First-principles data

## PdIrSbO<sub>6</sub> (P-31c)
r²SCAN results
average atomic basin volume of palladium from Bader analysis: 13.9 Å3
average atomic basin volume of iridium from Bader analysis: 11.5 Å3
average atomic basin volume of antimony from Bader analysis: 9.3 Å3
average atomic basin volume of oxygen from Bader analysis: 11.6 Å3

## KFeNpN<sub>3</sub> (P-1)
r²SCAN results
average atomic basin volume of potassium from Bader analysis: 21.1 Å3
average atomic basin volume of iron from Bader analysis: 10.3 Å3
average atomic basin volume of neptunium from Bader analysis: 17.7 Å3
average atomic basin volume of nitrogen from Bader analysis: 17.3 Å3

## MnTaTe2 (Cmce)
r²SCAN+rVV10 results
average atomic basin volume of manganese from Bader analysis: 12.3 Å3
average atomic basin volume of tantalum from Bader analysis: 16.5 Å3
average atomic basin volume of tellurium from Bader analysis: 33.9 Å3

## Sc<sub>2</sub>CuGe<sub>2</sub> (C2/m)
r²SCAN results
average atomic basin volume of scandium from Bader analysis: 11.9 Å3
average atomic basin volume of copper from Bader analysis: 15.7 Å3
average atomic basin volume of germanium from Bader analysis: 23.7 Å3

## Cs<sub>2</sub>PuI<sub>4</sub>Cl<sub>2</sub> (C2/m)
r²SCAN+U results
average atomic basin volume of cesium from Bader analysis: 41.5 Å3
average atomic basin volume of plutonium from Bader analysis: 19.9 Å3
average atomic basin volume of iodine from Bader analysis: 53.0 Å3
average atomic basin volume of chlorine from Bader analysis: 36.2 Å3

## DyTiGe (P4/nmm)
r²SCAN results
average atomic basin volume of dysprosium from Bader analysis: 18.8 Å3
average atomic basin volume of titanium from Bader analysis: 14.4 Å3
average atomic basin volume of germanium from Bader analysis: 29.6 Å3

## ordered Cs<sub>0.5</sub>Rb<sub>0.375</sub>Na<sub>0.125</sub>Cl (R-3m)
r²SCAN+rVV10 results
average atomic basin volume of cesium from Bader analysis: 39.3 Å3
average atomic basin volume of rubidium from Bader analysis: 28.4 Å3
average atomic basin volume of sodium from Bader analysis: 11.3 Å3
average atomic basin volume of chlorine from Bader analysis: 39.7 Å3

## fcc YH<sub>2</sub>
r²SCAN results
average atomic basin volume of yttrium from Bader analysis: 15.8 Å3
average atomic basin volume of hydrogen from Bader analysis: 9.7 Å3

## C9H7BrCl3N3 (P21)
r²SCAN+rVV10 results
average atomic basin volume of carbon from Bader analysis: 8.6 Å3
average atomic basin volume of hydrogen from Bader analysis: 6.5 Å3
average atomic basin volume of nitrogen from Bader analysis: 13.2 Å3
average atomic basin volume of bromine from Bader analysis: 36.8 Å3
average atomic basin volume of chlorine from Bader analysis: 29.3 Å3

## KRhNpSe<sub>3</sub> (P2<sub>1</sub>/m)
r²SCAN+rVV10 results
average atomic basin volume of potassium from Bader analysis: 20.9 Å3
average atomic basin volume of rhodium from Bader analysis: 19.1 Å3
average atomic basin volume of neptunium from Bader analysis: 20.8 Å3
average atomic basin volume of selenium from Bader analysis: 33.4 Å3

## Sr10FeRu4O20 (I4/m)
r²SCAN+U results
average atomic basin volume of strontium from Bader analysis: 16.4 Å3
average atomic basin volume of iron from Bader analysis: 7.2 Å3
average atomic basin volume of ruthenium from Bader analysis: 10.0 Å3
average atomic basin volume of oxygen from Bader analysis: 13.5 Å3

## Sc<sub>2</sub>Zr<sub>3</sub>Al<sub>3</sub> (Pm)
r²SCAN results
average atomic basin volume of scandium from Bader analysis: 12.8 Å3
average atomic basin volume of zirconium from Bader analysis: 20.2 Å3
average atomic basin volume of aluminum from Bader analysis: 25.9 Å3